Task: estimate the transition-state theory on rev-vdW-DF2//r2SCAN+rVV10 (no better than guessing on published processes) result for the initial uptake of MoCl5 with no inhibitor on bare Mo(110) versus 4H-SiC(0001), with one OH on each top Si atom (precursor gas at 10 Pa) (remark: this method missed its lab check on sticking probabilities; first steps on ideal surfaces, not a film's selectivity; this approach missed its lab check on selectivity; uptake on Mo(110) may be too high; uptake on hydroxylated SiC may be too high).
Answer: decimal log of the ratio of uptake rates on Mo(110) and on OH-terminated SiC at 250 °C 9.4, decimal log of the ratio of uptake rates on Mo(110) and on OH-terminated SiC at 400 °C 8.7 and decimal log of the ratio of uptake rates on Mo(110) and on OH-terminated SiC at 550 °C 8.2

Q: What does CCSD(T)//ωB97X-D3(BJ) give for the gas-phase ion-pair formation e⁻ + AgCl(CNMe) → Ag(CNMe)⁺ + Cl⁻ + e⁻ (CNMe: methyl isocyanide) (remark: not checked against measurements)?
A: The reaction threshold energy from thermochemistry at 0 K is 6.45 eV.

Task: estimate the DFT-HSE06 result for the N<sub>O</sub>–Sn<sub>In</sub> pair in InGaZnO<sub>4</sub> [P2/m] (cation-ordered supercell, global-minimum configuration found per charge state) (remark: not checked against measurements).
Answer: V<sub>rel</sub> (q = 0) -0.1 Å^3, rate of change of formation energy with (001) in-plane biaxial tensile strain at charge 0 49 meV/% and formation energy change per unit tensile strain under [100] uniaxial stress, defect charge 0 18 meV/%

Task: estimate the DFT-r2SCAN result for a Zn atom (neighbours O at 1.90, 1.91 and 2.17 Å; H at 1.70 Å; nearest metal In at 3.11 Å; 1.7 Å from the defect) at an O vacancy holding two H (charge +2; as one H on metal and a hydroxyl; the missing O was bonded to 1 In, 2 Ga and 1 Zn; nearest metals Zn at 1.8 Å, In at 2.0 Å, Ga at 2.4 Å, Ga at 2.8 Å and Ga at 3.2 Å) in a-InGaZnO (In:Ga:Zn = 1:2:1) (remark: not checked against measurements; a learned potential made the glass; includes a lasting rearrangement of the glass; without the cell's charged background, about 0.2 eV higher per unit of positive charge; with the core hole its sign may differ).
Answer: initial-state Zn 1s core-level shift (CLS) from the mean Zn binding energy in the defect-free film 0.56 eV and initial-state Zn 1s core-level binding energy shift relative to the same atom in the defect-free structure 0.98 eV